First-principles data

Compound & Symmetry & Theory & E$_{form}$ [eV per atom] & expt. \\
\hline
cubic Rh$_{7}$Mg$_{4}$As$_{6}$ & #229 & r²SCAN & -0.70 & - \\
orthorhombic CuRb$_{3}$Si$_{4}$ & #59 & r²SCAN & -0.13 & - \\
tetragonal Al$_{2}$Zn$_{2}$BaN$_{4}$ & #83 & r²SCAN & -0.90 & - \\
chalcopyrite zinc germanium arsenide & #122 & r²SCAN+rVV10 & -0.22 & formation enthalpy -73.2 kJ/mol \\